With LDA, we obtain for AlBNSb (space group R3m, rhombohedral) (remark: doubtful: it includes the strain energy of another functional's geometry) an E_form of -0.35 eV atom⁻¹.

Calculations on Hf₂Ti₂CN (space group Pm, monoclinic) with GGA-PBEsol (remark: doubtful: it includes the strain energy of another functional's geometry) yield an E_form of -1.11 eV atom⁻¹.

With rev-vdW-DF2, we obtain for WGeSi (space group I4mm) (remark: doubtful: it includes the strain energy of another functional's geometry) an E_form of -0.02 eV atom⁻¹.

Calculations on Zn6Ga2AlBN8 (space group P1) with GGA-PBEsol yield an E_form of -0.27 eV atom⁻¹.

Calculations on Sr₂ZrTiO₆ (space group I4/m, tetragonal) with r²SCAN yield an E_form of -3.51 eV atom⁻¹.

With SevenNet-l3i5 (machine-learned potential), we obtain for a sheet of WSeTe (space group P6₃mc, hexagonal) (1L nanosheet) (remark: doubtful: it includes the strain energy of another functional's geometry) an E_form of -0.31 eV atom⁻¹.

Calculations on Bi4Sb4Te3Se3 (space group Cm) with GGA-PBE yield an E_form of -0.17 eV atom⁻¹.

Calculations on CdSnSb₂ (space group P3m1, trigonal) with optB88-vdW yield an E_form of 0.02 eV atom⁻¹.

Calculations on Cd₄SnSiO₈ (space group F4̄3m, cubic) with r²SCAN yield an E_form of -1.68 eV atom⁻¹.

With LDA, we obtain for Cd3ZnTe2S2 (space group Cmm2) an E_form of -0.47 eV atom⁻¹.

With PW91, we obtain for SnSi2 (space group P3m1) (remark: doubtful: it includes the strain energy of another functional's geometry) an E_form of 0.17 eV atom⁻¹.

With MACE-MPA-0 (machine-learned potential), we obtain for TcNi3 (space group Pm-3m) an E_form of 0.16 eV atom⁻¹.

Calculations on ScZnInO₄ (space group R3m, rhombohedral) with GGA-PBEsol (remark: doubtful: it includes the strain energy of another functional's geometry) yield an E_form of -2.25 eV atom⁻¹.

Calculations on SrLaSi₄ (space group P2/c, monoclinic) with GGA-PBE (remark: doubtful: it includes the strain energy of another functional's geometry) yield an E_form of -0.50 eV atom⁻¹.

Calculations on NiCu (space group Pm-3m) with PET-OMat-S (machine-learned potential) yield an E_form of 0.08 eV atom⁻¹.

With GGA-PBEsol, we obtain for YHf₂B₆ (space group R3̄m, rhombohedral) an E_form of -0.91 eV atom⁻¹.